Simulation summary

## transition state of the gas-phase silylation Ru(C2H5)Cp(CO)2 + SiH4 → Ru(SiH3)Cp(CO)2 + C2H6, reaction path with 2S+1 = 1
ωB97X-D3(BJ) results
Ru-C distance (breaking bond): 2.18 Å
Ru-C Mayer bond order (breaking bond): 0.79
H-Si distance (breaking bond): 1.90 Å
H-Si Mayer bond order (breaking bond): 0.27
Ru-Si distance (forming bond): 2.39 Å
Ru-Si Mayer bond order (forming bond): 0.82

## rearranged form of bare β-Ga2O3(010), after replacing 5.1 O per nm² by 2 Cl each, removal of one surface atom as GaCl3(g), 1.37 nm² cell
r2SCAN+rVV10 results
remark: not checked against measurements; a rebuilt layer, which a real surface needn't reach; an upper bound
removal energy (at the easiest site found, with any ligands taken from the surface): 2.29 eV

## Mo (Im-3m), Mn on Mo's site at the 1/2⟨111⟩ edge dislocation, Burgers vector 1/2⟨111⟩, line along ⟨112⟩, glide plane (110), one defect per 7.7 Å of line
RPBE on PBEsol geometries results
remark: the same calculation in r2SCAN missed its lab check in other metals
binding energy to the dislocation (positive if they attract): 0.80 eV

## CH2CHCHCH2O + O → CH2CHCCH2O + OH reaction with all species adsorbed on Ru(10-11)
harmonic transition-state theory on r2SCAN+rVV10//rev-vdW-DF2 results
remark: the same calculation in rev-vdW-DF2 missed its lab check on barriers
log10 of the forward rate constant in s⁻¹ (200 °C, per site at unit coverages): 0.4
log10 of the forward rate constant in s⁻¹ (300 °C, per site at unit coverages): 2.7
log10 of the forward rate constant in s⁻¹ (400 °C, per site at unit coverages): 4.3
log10 of the backward rate constant in s⁻¹ (300 °C, per site at unit coverages): 3.2

## glassy InGaZnO4, 13 O atoms (those within 4 Å of the defect) at an O vacancy (charge 0; the missing O was bonded to 1 Ga and 3 Zn; nearest metals Ga at 1.5 Å, Zn at 1.5 Å, Zn at 2.6 Å, Zn at 2.7 Å and Ga at 3.6 Å)
DFT (r2SCAN) results
remark: not checked against measurements; a learned potential made the glass
mean initial-state O 1s binding-energy shift (relative to the same atoms without the defect): -0.03 eV

## transition state for formation of Al(SiH3)(CH3)2 and CH4 from Al(CH3)3 and SiH4 by homogeneous vapor-phase silylation, reaction path with 2S+1 = 1
ωB97X-D3(BJ) results
magnitude of the imaginary frequency: 1375 cm-1
Al-H distance (additional bond between the two reactants): 1.67 Å
Al-H Mayer bond order (additional bond between the two reactants): 0.27
total Hirshfeld charge on the first reactant's atoms: 0.03 e

## Hf0.5Zr0.5O2:(Gd,Ta) in the polar Pca2₁ phase, on 3.12% and 3.12% of cation sites respectively, stress-free, one SQS (Hf15Zr15GdTaO64), homogeneous switching, polar layers become spacers and spacers become polar
r2SCAN+rVV10 results
remark: this method missed its lab check; another path to the same state is lower; real films switch at far lower fields
intrinsic coercive field from the path's steepest slope (forward): 14.6 MV/cm
intrinsic coercive field from the path's steepest slope (backward): 15.4 MV/cm

## amorphous oxide with a metal composition of In:Ga:Zn = 5:1:6, O atom (bonded to 1 In and 3 Zn; 2.70 Å from the defect) at interstitial H (charge -1; as a hydroxyl; nearest metals Zn at 2.4 Å, Zn at 2.5 Å, In at 2.6 Å, In at 2.6 Å and In at 3.1 Å)
HSE06 on r2SCAN geometries results
remark: such values missed their lab check; a learned potential made the glass; it may ionize in a larger cell; metals trap two of the electrons, and in HSE06 such forms are almost never as stable as charge +1; includes a lasting rearrangement of the glass
quadrupole coupling C_Q of ¹⁷O: -2.03 MHz

## bare CoSi2(111), ending in a Si-Co-Si trilayer, surface Si atom (bonded to 3 Co and 3 Si, and to F of the adsorbate; 0.1 Å below the adsorbate-free surface's top heavy atom) beside adsorbed atomic F, coverage 0.91 per nm²
r2SCAN on r2SCAN+rVV10 geometries results
Bader charge of Si (ground state): 1.18 e
Bader charge of Si (with the core hole, counting its charge): 0.41 e

## interstitial F in a stack of monoclinic ZrO2(010) between TiN(001) electrodes with 5.5 more O per nm², 2.1 Å from the electrode's outer plane at interface 1, 9.2×10¹³ per cm²
DFT (r2SCAN) results
remark: one site in one model; includes a wider rearrangement of the stack; only its sign was checked against measurements
shift of the electron barrier (positive if the effective work function rises): 0.03 eV

## gas-phase reaction GeCl3(NEtMe) → GeCl3(NHMe) + C2H4
ωB97M-V//PBE0-D3(BJ) results
remark: not checked against measurements
reaction enthalpy at 298 K: 80.1 kJ/mol
Gibbs energy of reaction at 298 K and 1 bar: 30 kJ/mol
Gibbs energy of reaction at 500 K and 1 bar: -6 kJ/mol
Gibbs energy of reaction at 700 K and 1 bar: -41 kJ/mol

## gas-phase reaction Sn(tBu)(NMe2)3 + H2O → Sn(NMe2)3(OH) + isobutane
ωB97M(2)//PBE0-D3(BJ) results
remark: not checked against measurements
reaction enthalpy at 298 K: -52.3 kJ/mol